{"formula": "wurtzite AlN", "sg": "P63mc", "case": "interstitial H next to interstitial H, charge 0, C3v symmetry, local vibrational mode: the highest of 3, mainly a stretch of H-H", "xc": "r2SCAN", "isotope shift of the harmonic wavenumber (D in place of H at both of the defect's H) [cm-1]": -1254.0, "harmonic H/D wavenumber ratio (D in place of H at both of the defect's H)": 1.414}
{"formula": "beta-silicon nitride", "sg": "P63/m, #176", "case": "phosphorus-carbon pair (P_Si–C_Si), charge -3, C1 symmetry, local vibrational mode: the 4th highest of 5 found about its light atoms, in a phonon gap", "xc": "r2SCAN", "remark": "its lab check passed, but had no case like this; the defect has a further local mode, which wasn't calculated; further local modes may be missing; may lie within the host's longitudinal optical band", "isotope shift of the harmonic wavenumber (¹³C in place of ¹²C at the defect's C) [cm-1]": -3.2, "isotope shift of the harmonic wavenumber (¹⁵N in place of ¹⁴N at an N 1.54 Å from the defect's C) [cm-1]": -6.5}
{"formula": "cubic yttrium oxide", "case": "vacancy-silicon pair (V_Y–Si_Y), charge -2, C1 symmetry, local vibrational mode: the 4th highest of 4, mainly a stretch of O-Si", "xc": "r2SCAN", "remark": "its lab check passed, but had no case like this", "isotope shift of the harmonic wavenumber (³⁰Si in place of ²⁸Si at the defect's Si) [cm-1]": -4.8, "isotope shift of the harmonic wavenumber (¹⁸O in place of ¹⁶O at an O 1.69 Å from the defect's Si) [cm-1]": -21.4}
{"formula": "wurtzite gallium nitride", "case": "nitrogen-iron pair (N_i–Fe_Ga), charge -1, Cs symmetry, local vibrational mode: the 3rd highest of 3, in a phonon gap", "xc": "r2SCAN", "remark": "its lab check passed, but had no case like this", "isotope shift of the harmonic wavenumber (¹⁵N in place of ¹⁴N at the defect's N) [cm-1]": -6.8, "isotope shift of the harmonic wavenumber (¹⁵N in place of ¹⁴N at an N 1.40 Å from the defect's N) [cm-1]": -4.7}
{"formula": "α-alumina", "case": "yttrium-carbon pair (Y_Al–C_Al), charge +1, C1 symmetry, local vibrational mode: the highest of 3", "xc": "r2SCAN", "remark": "its lab check passed, but had no case like this", "isotope shift of the harmonic wavenumber (¹³C in place of ¹²C at the defect's C) [cm-1]": -41.7}
{"formula": "ferroelectric orthorhombic hafnium oxide", "case": "hydrogen at an interstitial site, charge -1, C1 symmetry, local vibrational mode: the highest of 3", "xc": "r2SCAN", "isotope shift of the harmonic wavenumber (D in place of the defect's H) [cm-1]": -456.5, "harmonic H/D wavenumber ratio (D in place of the defect's H)": 1.401}
{"formula": "3C-SiC", "sg": "F-43m", "case": "Al on Si's site next to B on Si's site, 3C polytype, charge 0, Cs symmetry, local vibrational mode: the only one, mostly of atoms other than the defect's B, in a phonon gap", "xc": "r2SCAN", "remark": "its lab check passed, but had no case like this", "isotope shift of the harmonic wavenumber (¹⁰B in place of ¹¹B at the defect's B) [cm-1]": 2.5}
{"formula": "monoclinic ZrO2", "sg": "P21/c", "case": "Sc on Zr's site next to interstitial H, charge 0, C1 symmetry, local vibrational mode: the highest of 3, mainly a stretch of O-H", "xc": "r2SCAN", "remark": "rough, as the stretch pulls hard on its neighbours", "isotope shift of the harmonic wavenumber (D in place of the defect's H) [cm-1]": -926.7, "harmonic H/D wavenumber ratio (D in place of the defect's H)": 1.374, "isotope shift of the harmonic wavenumber (¹⁸O in place of ¹⁶O at an O 0.98 Å from the defect's H) [cm-1]": -10.8}